Calculated properties

Task: estimate the LDA result for luzonite-type In$_{0.25}$Ga$_{0.75}$As.
Answer: V/N 23.4 Å³ per atom